DFT results

compound, theory, remark, result
CrNb/a-SiO2 interface, DFT (r2SCAN), a learned potential made the glass, EWF 4.05 eV; Φm of the separated electrode 3.73 eV; work of adhesion Wad for rigid separation 2.27 J m⁻²
Sb/a-Al2O3 interface, DFT (r2SCAN), a learned potential made the glass; this method failed a lab check: effective work function on HfO₂, EWF 4.40 eV
Sn/a-Al2O3 interface, DFT (r2SCAN), a learned potential made the glass; this method failed a lab check: effective work function on HfO₂, EWF 4.24 eV
Cu3Ag/a-ZrO2 interface, DFT (r2SCAN), a learned potential made the glass; this method failed a lab check: effective work function on HfO₂, EWF 4.05 eV
Ag3Al on amorphous HfO2, DFT (r2SCAN), a learned potential made the glass; this method failed a lab check: effective work function on HfO₂, EWF 3.85 eV
Ta3Re/a-ZrO2 interface, DFT (r2SCAN), a learned potential made the glass; this method failed a lab check: effective work function on HfO₂, EWF 3.97 eV
CoTa on amorphous HfO2, DFT (r2SCAN), a learned potential made the glass; this method failed a lab check: effective work function on HfO₂, EWF 3.90 eV
Ti3La/a-ZrO2 interface, DFT (r2SCAN), a learned potential made the glass; this method failed a lab check: effective work function on HfO₂, EWF 3.59 eV